Ba3Sr (C2/m), (100) surface, 12.2 Å film
functional: PET-MAD-S 1.6 (machine-learned potential)
E_surf: 0.31 J/m²

Rb2PtH6 (Fm-3m), (110) slab, 6.0 Å thick film
functional: TPSS
remark: doubtful: it includes the strain energy of another functional's geometry
E_surf: 0.16 J/m²

Ni2AuZn (Pmmn), (100) slab, 4.2 Å thick film
functional: HSE06
remark: doubtful: it includes the strain energy of another functional's geometry
E_surf: 1.37 J/m²

La2NSeF (C2/m), (110) slab, 15.1 Å thick film
functional: LDA
remark: doubtful: it includes the strain energy of another functional's geometry
E_surf: 1.02 J/m²

WMoCr (P4/nmm), (100) surface, 7.6 Å film
functional: HSE12s+SOC
remark: doubtful: it includes the strain energy of another functional's geometry
E_surf: 3.91 J/m²

MnCo2Ga8 (Cmmm), (110) slab, 19.2 Å thick film
functional: HSE06
remark: doubtful: it includes the strain energy of another functional's geometry
E_surf: 1.10 J/m²

Mg3CuAl3Ge2 (P-62m), (10-10) slab, 17.4 Å thick film
functional: HSE06
remark: doubtful: it includes the strain energy of another functional's geometry
E_surf: 0.82 J/m²

Cd2HgSSe2 (Cmc2_1), (010) slab, 7.4 Å thick film
functional: r2SCAN
E_surf: 0.27 J/m²

C49 titanium disilicide, (110) slab, 13.6 Å thick film
functional: HSE06
remark: doubtful: it includes the strain energy of another functional's geometry
E_surf: 2.04 J/m²

Pd8SbTe2 (C2/m), (100) slab, 21.4 Å thick film
functional: PET-OMat-S (machine-learned potential)
E_surf: 0.45 J/m²

Rh2Sn (Pnma), (001) surface, 12.0 Å film
functional: SOGGA
remark: doubtful: it includes the strain energy of another functional's geometry
E_surf: 1.97 J/m²

AgPSe (Pnma), (100) slab, 6.1 Å thick film
functional: HISS+SOC
remark: doubtful: it includes the strain energy of another functional's geometry
E_surf: 0.19 J/m²

Ca2BiAs (P4/mmm), (110) surface, 10.0 Å film
functional: HSEsol
remark: doubtful: it includes the strain energy of another functional's geometry
E_surf: 0.62 J/m²

Sr2Ag2Ga (C2/c), (100) slab, 15.0 Å thick film
functional: r2SCAN
E_surf: 0.59 J/m²

CdTiTeO6 (P312), (11-20) slab, 5.2 Å thick film
functional: PBEsol
E_surf: 1.05 J/m²

scandium digermanide (ScGe2) (Cmcm), (100) slab, 5.8 Å thick film
functional: PET-OMat-S (machine-learned potential)
E_surf: 1.35 J/m²

ZrBi (P4/nmm), (101) surface, 13.4 Å film
functional: PET-OMAD-S (machine-learned potential)
E_surf: 1.16 J/m²

CuInSn (P4_2/mmc), (101) slab, 3.6 Å thick film
functional: HSE06
remark: doubtful: it includes the strain energy of another functional's geometry
E_surf: 0.57 J/m²

Ba4CaAg (P4/mmm), (110) slab, 11.6 Å thick film
functional: r2SCAN
E_surf: 0.35 J/m²

CaLa3Pt2 (Pmc21), (110) surface, 13.0 Å film
functional: vdW-DF-cx
remark: doubtful: it includes the strain energy of another functional's geometry
E_surf: 1.19 J/m²

AlB2-type vanadium diboride (P6/mmm), (10-11) slab, 3.9 Å thick film
functional: r2SCAN+D3(BJ)-ATM
E_surf: 2.79 J/m²

Ca5Zn4Ga (P4/mmm), (101) surface, 10.6 Å film
functional: r2SCAN
E_surf: 0.91 J/m²

Rb2CdZn2S4 (C2/m), (010) surface, 3.9 Å film
functional: HSE06
E_surf: 0.28 J/m²

TaNO (I4_1md), (110) slab, 9.7 Å thick film
functional: vdW-DF2
remark: doubtful: it includes the strain energy of another functional's geometry
E_surf: 1.81 J/m²